Computed values

Compound, Space group, Case, Theory, Remark, Result
aqueous reaction H3PO4 + Sc(OH)2(NHScF(OH)(H2O))(H2O) → ScF(OH)(OP(O)(OH)2)(H2O) + Sc(OH)2(NH2)(H2O), -, "in pure water, 1 M undissociated molecules, continuum solvation only", PBE0-D3(BJ)/SMD//B3LYP-D4, checked against only a few measurements, Gibbs energy of reaction at 25 °C -96.3 kJ/mol
monoclinic HfO2, "P2_1/c, monoclinic", "nearest-neighbor C_{O}–W_{Hf} pair, charge -2, spin 1, on the O site with 4 Hf at a mean 2.20 Å, about C1 symmetry, nucleus: Hf with 7 O at 2.03 to 2.27 Å, 3.92 Å from the atom with the most spin", PBEsol on HSE06 geometries, hardly checked against measurements for such a metal; the isotropic part lacks core polarization, isotropic ¹⁷⁷Hf hyperfine coupling a 7.84 MHz; axial ¹⁷⁷Hf hyperfine coupling b (A∥ = a + 2b) -0.26 MHz
low-cristobalite SiO2(101) (single-silanol coverage: 4.9 nm⁻²), -, "band of the symmetric C-H stretch of CH3 bonded to Hf (one mode per cell) at the reacting site after the step O-H* + HfCp2Me2 → O-Hf(C5H5)2Me* + CH4, cell area 1.6 nm²", PBEsol, such values missed their lab check in r2SCAN+rVV10; the product may have lower forms, harmonic wavenumber 2909 cm-1
a free-standing (101) film of 6 cation layers cut from anatase (I41/amd) TiO2, -, "2×1 cell, bare, doped with 2 La for Ti and 1 O vacancy per 39 Å² cell, dopants in the second cation layer", r2SCAN on r2SCAN+rVV10 geometries, the same calculation in r2SCAN+rVV10 missed its lab check, segregation energy from the film's middle (negative if favorable) -0.011 eV per La
Ge-doped rocksalt ZnO with Ge on 2.08% of cation sites and charge-compensating cation vacancies on 2.08%, -, "cell and ions relaxed to zero stress, single Zn46GeO48 SQS cell", r2SCAN+rVV10, not checked against measurements, lattice constant a 4.251 Å
Ta in place of Hf paired with N in place of O at the 180° domain wall on (100) in polar orthorhombic (Pca21) HfO2, -, "with the tetragonal pattern reversed and the polar layers in register, charge 0, defect at (0, 0, 0) and (0.25, -0.25, 0.25) of the non-polar parent's cell, 3-fold O site, one defect per 51 Å² of wall", LDA on r2SCAN+rVV10 geometries, not checked against measurements; the wall slides freely from some places, binding energy to the wall (positive if they attract) 0.073 eV
2H-MoS2, P63/mmc, "vacancy of S next to interstitial H, 2H polytype, at the measured lattice, charge -1, C3v symmetry", PBEsol, -, mean distance from H to 3 Mo neighbours (for the defect's H) 2.040 Å
the aqueous cleavage of the Sc-N bond of Sc(OH)F(H2O)-NHSc(OH)2(H2O) (a cluster model of ScN) by HF, -, "3 further explicit waters, etchant at 1 mol/L, a path on which the metal first binds the new group", ωB97M-V/SMD//B3LYP-D4, "this method missed its lab check; the metal has fewer neighbors than in many solids, so may react far more easily than its film; the metal may hold too few waters; ωB97M-V's barriers on metals are below measured ones; forms with a further bridge, which can be much lower, were left out", "Gibbs energy barrier at 25 °C (largest rise from the reactants or any minimum reached first) 41.9 kJ/mol; log10 of the Eyring rate per bond in s⁻¹ (25 °C, 1 mol/L of etchant) 5.4"
In2O3 with an amorphous structure, -, "O atom (bonded to 4 In; 3.87 Å from the defect) at interstitial H (charge -1; as a hydroxyl; nearest metals In at 2.5 Å, In at 2.7 Å, In at 2.8 Å, In at 2.9 Å and In at 2.9 Å)", LAK on r2SCAN geometries, "such values missed their lab check; a learned potential made the glass; it may ionize in a larger cell; metals trap two of the electrons, and in HSE06 such forms are almost never as stable as charge +1; includes a lasting rearrangement of the glass", quadrupole coupling C_Q of ¹⁷O -1.60 MHz
Al/Ru-terminated RuAl(110) with C in a subsurface interstitial position, -, "areal carbon concentration 1.3 nm⁻², lowest-energy configuration with the atom 2.15–4.3 Å below the surface", rev-vdW-DF2, -, height of C above the clean surface's top atoms -3.12 Å; distance from C to the nearest Al 1.94 Å; distance from C to the nearest Ru 2.03 Å; Bader charge of C -1.45 e
combined attack of H3PO4(aq) and H3O⁺(aq) that cleaves the Si–N bond in silicon nitride modeled as the cluster SiF3-N(SiH3)2, -, "explicit solvation by 3 extra waters, 1 molar etchant in preassociated form, associative channel", ωB97M-V/SMD//B3LYP-D4, this method missed its lab check; the change with temperature is unreliable; ωB97M-V's Si-N barriers are far below those from measured etch rates, "Gibbs energy barrier at 80 °C (largest rise from the reactants or any minimum reached first) 55.7 kJ/mol; log10 of the Eyring rate per bond in s⁻¹ (80 °C, 1 mol/L of preassociated etchant) 4.6; Gibbs energy barrier at 160 °C (largest rise from the reactants or any minimum reached first) 73.1 kJ/mol; log10 of the Eyring rate per bond in s⁻¹ (160 °C, 1 mol/L of preassociated etchant) 4.1"
wurtzite AlN, "P6_3mc, hexagonal", "nearest-neighbor Hf_{Al}–Sc_{Al} pair, charge 0, spin 1/2, about C1 symmetry, nucleus: Sc with 4 N at 2.05 to 2.11 Å, part of the defect and with the most spin", PBEsol on HSE06 geometries, "transition-metal guests' couplings missed their lab check; the orbital term is left out, and may be large", isotropic ⁴⁵Sc hyperfine coupling a 19.0 MHz; axial ⁴⁵Sc hyperfine coupling b (A∥ = a + 2b) 29.3 MHz